Calculated properties

* Cd2Ca3Sr (#191): r²SCAN heat of formation -0.1 eV atom⁻¹
* Nb5TcNi2B6 (Cm), (100) surface, no spin: r²SCAN surface formation energy 3.2 J m⁻²
* tetrafluorogermane (#139), temperature: 300: r2SCAN+rVV10 lattice thermal conductivity along the most conductive direction at 300 K (BTE, r2SCAN) 6.71 W/(m·K), isotope-pure κph at T = 300 K, averaged over directions (BTE, r2SCAN) 5.00 W/(m·K), four-phonon scattering rate of heat-carrying phonons normalized to their total rate at 300 K (Boltzmann equation, r2SCAN functional) 19.0 %, phonon MFP at 50% of cumulative κL at 300 K from the Boltzmann transport equation with r2SCAN 3.6 nm, lattice thermal conductivity κa at 300 K from r2SCAN BTE calculations 6.71 W/(m·K), BTE-calculated b-direction phonon thermal conductivity κph at 300 K in r2SCAN 6.71 W/(m·K)
* PbCs2Ge (#88): HSE calculated min. direct gap 1.19 eV, calculated band gap with SOC 1.06 eV